formula, space group, theory, average volume per atom [Å³ per atom]
monoclinic C₁₀H₁₂Br₄N₂Pb, "C2/m, monoclinic", r2SCAN+rVV10, 13.1